According to r2SCAN, Ni₂ThSi₂ (I4/mmm, no. 139) has a rise of the highest Raman-active line for 1% of linear compression of 27.0 cm⁻¹.